Simulation summary

1. TiAuAl intermetallic (P6_3/mmc): r²SCAN shear modulus 63 GPa, Young's modulus 164 GPa
2. NaInSb3As (Pnma), temperature: 300, bands: hse06, carriers: electrons, doping: 19: AMSET without the carriers' screening of phonons (r2SCAN's bands fitted to HSE06's, with spin-orbit coupling) Seebeck coefficient with 10¹⁹ electrons per cm³ at 300 K by AMSET -256 μV/K, peak power factor with electrons at 300 K by AMSET 8.9 μW/(cm K²), peak power factor with electrons at 300 K by AMSET along the best axis 15.3 μW/(cm K²), ratio of the best axis's peak power factor with electrons at 300 K by AMSET to the worst axis's at that doping 6.8, peak figure of merit with electrons at 300 K for an assumed lattice 0.20
3. silver gold iodide (AgAuI2) (Ibam): HSEsol calculated least direct gap 2.70 eV, calculated band gap with spin-orbit coupling 2.51 eV, density 6.42 g/cm³, energy above competing phases 17 meV/atom
4. LiCdGa intermetallic (Pnma): r²SCAN density 5.96 g/cm³, cohesive energy 2.02 eV/atom, states at Fermi level 0.186 per eV per atom
5. calcium tin nitride (Ca9Sn3N2) (P-3m1), (10-10) slab: r²SCAN surface energy 0.77 J/m2
6. Ti2BS (P6_3/mmc): r²SCAN volume 13.3 Å³/atom
7. CoSi3 (P-3m1): time-dependent r2SCAN main peak of electron energy loss by TDDFT 19.8 eV
8. wurtzite MgO (P6_3mc): r²SCAN calculated least direct gap 4.22 eV; vs measured: MgO (Fm-3m): band gap = 7.6 eV
9. erbium silicide (Er5Si3) (P6_3/mcm): r2SCAN+rVV10, from the Fermi surface mean plasma frequency 1.89 eV
10. Cd2Zn3In2Ga3As5S5 (Pmm2): r²SCAN energy of formation -0.62 eV/atom
11. lanthanum hafnium nitride (LaHfN2) (Fd-3m): r²SCAN net moment 0.00 μB/atom
12. osmium aluminum silicide (Os4AlSi3) (P4/mmm), (001) slab: r²SCAN work function 4.61 eV